r2SCAN meta-GGA predicts that Y4B3C4 in P-1, triclinic has a reflectance at 450 nm of 30 %, a reflectance at 550 nm of 32 %, a reflectance at 633 nm of 32 % and a reflectance at 650 nm of 32 %.
HSE06 hybrid DFT gives Pb5Ga3F19 in I4cm a theoretical minimum vertical gap between the valence and conduction bands of 6.36 eV, a theoretical band gap including spin-orbit coupling of 5.80 eV and a theoretical minimum direct band gap with spin-orbit coupling of 5.89 eV.
r2SCAN meta-GGA predicts that Mg3In in I4/mmm, tetragonal has a Re(ε) at 633 nm of -33 and an ε_2 at 633 nm of 15.
r2SCAN+rVV10 shifted to the HSE06 gap gives LaAgSn2Te4 in P2/m, monoclinic a refractive index n (λ → ∞) of 3.99, an optical permittivity ε_opt of 16.0, a n at 589 nm of 5.24, a long-wavelength birefringence of 0.136, a birefringence at 589 nm of 0.554 and a direct absorption edge (α = 1 μm⁻¹) of 1.29 eV.
r2SCAN meta-GGA predicts that Ca2TaIr4Ga3 in P-4m2, tetragonal has an imaginary part of the interband dielectric function at 3 eV of 14 and an imaginary part of the interband dielectric function at 5 eV of 7.3.
r2SCAN meta-GGA gives La6Pt13In4 in Im-3m, cubic a La 5d partial density of states at the Fermi level per eV per La atom of 0.64, a La 4f partial density of states at the Fermi level per eV per La atom of 0.071, a Pt 5d partial density of states at the Fermi level per eV per Pt atom of 0.17, an In 5s partial density of states at the Fermi level per eV per In atom of 0.037 and an In 5p partial density of states at the Fermi level per eV per In atom of 0.48.
r2SCAN+rVV10 predicts that C3H3NOS2 in P2_1/c, monoclinic has a linear pressure coefficient of E_g of -162 meV/GPa, a theoretical V(dE_g/dV) of 2.10 eV, a theoretical change in the smallest direct energy gap per unit volumetric strain of 2.10 eV and a bulk modulus under hydrostatic loading of 12.9 GPa.
r2SCAN+U+rVV10 gives Li2Co(CO3)2·4H2O in C2/c, monoclinic a density-of-states mass of conduction electrons of 31 m_0, a N_c at 300 K of 4.3e+21 per cm³, an energy separation to the next conduction band of the same spin of 0.00 eV, a hole effective mass m_h* of 18 m_0, a hole density-of-states effective mass of 12 m_0 and a N_v at 300 K of 1e+21 per cm³.
r2SCAN meta-GGA gives La4Al6O15 in C2/c, monoclinic a C44 of 42.7 GPa, a C55 of 28.9 GPa, a C66 of 41.6 GPa, a C15 of -8.5 GPa, a C25 of -9.3 GPa and a C35 of -17.7 GPa.
r2SCAN meta-GGA predicts that Na2AgScF6 in R3 has a convex hull distance ΔE_hull of 23 meV per atom, a cohesive energy of 4.56 eV atom⁻¹ and a D_calc of 3.67 g/cm3.
r2SCAN meta-GGA predicts that Y6SbS4 in Cmcm, orthorhombic has a theoretical band gap including spin-orbit coupling of 0.00 eV.
r2SCAN meta-GGA predicts that ScRuSi in Pnma has a Sc 3d orbital occupancy per atom of 1.8, an occupied Sc 3d band center relative to the Fermi level of -1.99 eV, a Ru 4d orbital occupancy per atom of 7.6, an occupied Ru 4d band center relative to the Fermi level of -2.42 eV, a Si 3p orbital occupancy per atom of 2.9 and an occupied Si 3p band center relative to the Fermi level of -3.36 eV.
r2SCAN+rVV10 gives SrMgCl4 in I4_1/a, tetragonal a principal EFG component V_zz at the Sr site of -0.59 ×10²¹ V/m², an EFG asymmetry parameter η at the Sr site of 0.00, a magnitude of e²qQ/h at the Sr site of 4.33 MHz, a maximum strontium nuclear quadrupole resonance (NQR) frequency of 0.722 MHz, a principal EFG component V_zz at the Mg site of 0.87 ×10²¹ V/m² and an EFG asymmetry parameter η at the Mg site of 0.00.
r2SCAN+U predicts that MnIn2SbO8 in Cmmm, orthorhombic has a C11 of 413 GPa, a C12 of 42.8 GPa, a C13 of 152 GPa, a C22 of 296 GPa, a C23 of 97.6 GPa and a C33 of 374 GPa.
HSE06 hybrid DFT gives C24H18Cl2N4O2 in P-1, triclinic a theoretical bandgap energy of 2.0 eV.
r2SCAN meta-GGA predicts that MgTi3N4 in Cmmm has an electronic DOS at the Fermi energy of 0.31 per eV per atom.
r2SCAN+U predicts that Sm2Co(SO4)2(TeO3)2 in P-1, triclinic has a Co-site m_spin magnitude (incl. SOC, excl. 4f moments) of 2.63 μB and a total spin magnetization (SOC included, 4f moments excluded) of 3.00 μB per formula unit.
r2SCAN meta-GGA predicts that Y2NiPt in Pmn21 has an average net Bader charge per Y atom of 1.63 e, an average net Bader charge per Ni atom of -1.21 e and an average net Bader charge per Pt atom of -2.04 e.
r2SCAN meta-GGA predicts that Y4Ge2C in Cmce, orthorhombic has a formation energy of -0.8 eV atom⁻¹.
r2SCAN meta-GGA gives Mg2In9Sn in P4/mmm, tetragonal an absorption cross section per unit volume of a small sphere in water from 400 to 700 nm of 3.4 μm²/μm³ and an absorption cross section per unit volume of a small sphere in water from 700 to 1350 nm of 0.86 μm²/μm³.
r2SCAN meta-GGA gives Ba6Ag5Sn in Immm a reflectance dip wavelength of 610 nm and a reflectance at the dip of 32 %.
r2SCAN+rVV10 gives Y2InP in R-3m a bare Drude plasma energy of 3.95 eV, a lowest of the three principal unscreened plasma energies of 3.20 eV, a lowest volume plasmon energy E_p of 14.04 eV, a fraction of incident sunlight absorbed by an opaque specimen of 54 %, a light transmittance τ_v of a 10 nm layer of 34 % and a width of the hyperbolic frequency range of 0.00 eV.
r2SCAN+SOC gives CO2 in R-3c, rhombohedral a r²SCAN bandgap including SOC of 7.36 eV.
r2SCAN meta-GGA predicts that jeppeite (K2Ti6O13) in C2/m, monoclinic has a splitting of the top two valence bands of 0.00 eV.
HSE06 hybrid DFT predicts that K5H3Cl2 in C2/m, monoclinic has a theoretical bandgap energy of 4.5 eV.
r2SCAN+U shifted to the HSE06 gap predicts that Nb2WO6 in P4_2/mnm, tetragonal has a theoretical optical absorption onset relative to E_g of 0.45 eV, a direct absorption edge (α = 10 μm⁻¹) of 1.20 eV, a direct absorption coefficient at 589 nm of 45 per μm and an ideal solar cell efficiency η (thickness L = 0.5 μm, direct absorption) of 9.0 %.
HSE06 hybrid DFT predicts that CsPbFe2Br8 in Cm has a theoretical minimum vertical gap between the valence and conduction bands of 1.90 eV and a theoretical band gap including spin-orbit coupling of 1.88 eV.
r2SCAN meta-GGA gives Ti6CBi in R-3m, rhombohedral a mean Bader atomic volume of titanium of 15.0 Å^3, a mean Bader atomic volume of carbon of 14.6 Å^3 and a mean Bader atomic volume of bismuth of 29.8 Å^3.
r2SCAN+U+rVV10 gives KCrVCl6 in P-31c a linear pressure coefficient of E_g of 2.6 meV/GPa, a theoretical V(dE_g/dV) of -0.06 eV, a theoretical change in the smallest direct energy gap per unit volumetric strain of -0.06 eV, a volume dependence of the magnetic moment, ∂ln m/∂ln V of 0.04 and a bulk modulus under hydrostatic loading of 21.4 GPa.
r2SCAN meta-GGA predicts that La3ScSi2 in Immm, orthorhombic has a principal EFG component V_zz at the Sc site of 3.89 ×10²¹ V/m², an EFG asymmetry parameter η at the Sc site of 0.72, a magnitude of e²qQ/h at the Sc site of 20.7 MHz, a maximum scandium nuclear quadrupole resonance (NQR) frequency of 4.19 MHz, a principal EFG component V_zz at the Si site of 1.63 ×10²¹ V/m² and an EFG asymmetry parameter η at the Si site of 0.21.
r2SCAN meta-GGA predicts that LaIr2AlB in Cmcm, orthorhombic has a reflectance at 450 nm of 46 %, a reflectance at 550 nm of 46 %, a reflectance at 633 nm of 49 % and a reflectance at 650 nm of 51 %.
r2SCAN meta-GGA predicts that TaWMo2 in Immm, orthorhombic has a formation energy of -0.1 eV atom⁻¹.